First-principles data

Task: estimate the DFT (r2SCAN) result for orthorhombic antimony telluroiodide in Pnma.
Answer: electronic permittivity 11.20

Task: estimate the DFT (r2SCAN) result for tetragonal NaSi$_2$BO$_6$ in P4$_3$.
Answer: electronic permittivity 2.42, lowest optical vibration 68 cm⁻¹, highest vibration at Γ, with the longitudinal shift 1226 cm⁻¹ and width of negative permittivity between 770 and 1250 cm⁻¹ 145 cm⁻¹

Q: What does DFT (r2SCAN) give for tetragonal strontium aluminum fluoride in I4/m?
A: The electronic permittivity is 2.07, the lowest optical vibration at Γ is -77 cm⁻¹ and the highest vibration at Γ, with the longitudinal shift is 757 cm⁻¹.

Q: What does DFT (r2SCAN) give for monoclinic RbBr$_2$ in C2/m?
A: The electronic permittivity is 3.40.

Q: What does DFT (r2SCAN) give for tetragonal scandium pyrogermanate in P4$_1$2$_1$2?
A: The electronic permittivity is 3.89, the lowest optical vibration at Γ is 89 cm⁻¹, the highest vibration at Γ, with the longitudinal shift is 945 cm⁻¹ and the mean frequency of the polar vibrations is 252 cm⁻¹.

Task: estimate the DFT (r2SCAN) result for Ba2CdCl6 in P-62m.
Answer: electronic permittivity 3.53

Task: estimate the DFT (r2SCAN) result for rhombohedral NaAcO$_2$ in R$\bar{3}$m.
Answer: electronic permittivity 3.50, lowest optical vibration 80 cm⁻¹, highest vibration at Γ, with the longitudinal shift 483 cm⁻¹ and frequency of Na in step with its own copies 144 cm⁻¹

Q: What does DFT (r2SCAN) give for Ca(BF4)2 in I4/m?
A: The electronic permittivity is 1.75.

Task: estimate the hybrid DFT (HSE06) result for Cs2KCa2F7 in I4/mmm.
Answer: electronic permittivity 2.07, lowest optical vibration at Γ -33 cm⁻¹ and highest vibration at Γ, with the longitudinal shift 484 cm⁻¹

Q: What does DFT (r2SCAN) give for thenardite-type cadmium orthosilicate?
A: The electronic permittivity is 3.68, the lowest optical vibration at Γ is 72 cm⁻¹ and the highest vibration at Γ, with the longitudinal shift is 971 cm⁻¹.

Task: estimate the DFT (r2SCAN) result for orthorhombic Ca$_2$MgN$_2$ in Cmc2$_1$.
Answer: electronic permittivity 5.59

Measurements on PbZrO3 (Pbam) find an electronic permittivity of 4.8.
Q: What does DFT (r2SCAN) give for PbZrO3 in R3c?
A: The electronic permittivity is 5.51, the lowest optical vibration at Γ is 52 cm⁻¹ and the highest vibration at Γ, with the longitudinal shift is 786 cm⁻¹.

Task: estimate the DFT (r2SCAN) result for lanthanum stannate pyrochlore.
Answer: electronic permittivity 4.19, lowest optical vibration at Γ 68 cm⁻¹, highest vibration at Γ, with the longitudinal shift 686 cm⁻¹ and mean frequency of the polar vibrations 186 cm⁻¹

Q: What does DFT (r2SCAN) give for monoclinic Na$_2$BiInS$_4$ in P2/c?
A: The electronic permittivity is 8.44, the lowest optical vibration is -48 cm⁻¹, the highest vibration at Γ, with the longitudinal shift is 309 cm⁻¹, the largest principal refractive index is 3.03 and the mean Born charge of In is 4.86 e.

Q: What does hybrid DFT (HSE06) give for cubic Fr$_2$SiF$_6$ in Fm$\bar{3}$m?
A: The electronic permittivity is 1.96, the lowest optical vibration at Γ is 44 cm⁻¹ and the highest vibration at Γ, with the longitudinal shift is 770 cm⁻¹.

Task: estimate the DFT (r2SCAN) result for rhombohedral Pb$_2$PoTe in R$\bar{3}$m.
Answer: electronic permittivity 28.33

Task: estimate the DFT (r2SCAN) result for orthorhombic KNbB$_2$O$_6$ in Pmn2$_1$.
Answer: electronic permittivity 3.14, lowest optical vibration 12 cm⁻¹, highest vibration at Γ, with the longitudinal shift 1528 cm⁻¹ and polar coupling factor 1/ε∞ − 1/ε0 0.224

Task: estimate the DFT (r2SCAN) result for monoclinic aluminum tantalate in P2/c.
Answer: electronic permittivity 4.25, lowest optical vibration at Γ 122 cm⁻¹ and highest vibration at Γ, with the longitudinal shift 868 cm⁻¹

Task: estimate the DFT (r2SCAN) result for tetragonal Ba$_2$ZrS$_4$ in I4/mmm.
Answer: electronic permittivity 6.37, lowest optical vibration 54 cm⁻¹ and highest vibration at Γ, with the longitudinal shift 428 cm⁻¹

Task: estimate the DFT (r2SCAN) result for rhombohedral potassium hexafluoroarsenate.
Answer: electronic permittivity 1.85, lowest optical vibration at Γ 68 cm⁻¹ and highest vibration at Γ, with the longitudinal shift 723 cm⁻¹

Q: What does DFT (r2SCAN) give for rhombohedral ThGeMoO$_7$ in R3m?
A: The electronic permittivity is 2.61, the lowest optical vibration is 29 cm⁻¹, the highest vibration at Γ, with the longitudinal shift is 1005 cm⁻¹ and the width of negative permittivity between 770 and 1250 cm⁻¹ is 98 cm⁻¹.

Task: estimate the DFT (r2SCAN) result for tetragonal Ta$_9$O$_{21}$(PO$_4$) in P4/n.
Answer: electronic permittivity 4.47, lowest optical vibration 23 cm⁻¹, highest vibration at Γ, with the longitudinal shift 1118 cm⁻¹, largest principal Born charge of Ta 9.80 e and largest principal refractive index 2.12

Task: estimate the DFT (r2SCAN) result for rhombohedral KF$_3$ in R$\bar{3}$m.
Answer: electronic permittivity 2.56

Task: estimate the DFT (r2SCAN) result for monoclinic KIr(SO$_4$)$_2$ in C2/m.
Answer: electronic permittivity 2.96, lowest optical vibration at Γ -23 cm⁻¹, highest vibration at Γ, with the longitudinal shift 1287 cm⁻¹ and static birefringence 0.68